cobalt aluminum silicide (Co2Al3Si) (space group Fd-3m) by r²SCAN => reflectance (λ = 450 nm) 41 %, reflectance (λ = 550 nm) 48 %, reflectance (λ = 633 nm) 52 %, reflectance (λ = 650 nm) 52 %
NiGeF6 (space group P-31c) by r²SCAN+U => volume per atom 11 Å³ per atom
barium trimolybdate (space group P21/c) by r²SCAN => C11 57.1 GPa, C12 39.6 GPa, C13 19.2 GPa, C22 157 GPa, C23 49.2 GPa, C33 97.7 GPa
intermetallic Sr2Ir2GaSn3 (space group Cm) by r²SCAN => C11 78.3 GPa, C12 43.2 GPa, C13 39.5 GPa, C22 141 GPa, C23 75.2 GPa, C33 112 GPa
CsCl-type YTl by r²SCAN => interband ε2 at 3 eV 10, interband ε2 at 5 eV 9.4
C16H12CoO6 (space group P21/c) by r²SCAN+rVV10 => C46 9.3 GPa
intermetallic Co3Ga (space group Immm) by r²SCAN => μ_0M_s 1.31 T, DOS spin polarization at EF -50 %
V2WSe4S2 (space group P3m1) by r²SCAN+rVV10 => valence-band hole effective mass within the ab plane 0.94 m₀, m*h,∥c 14 m₀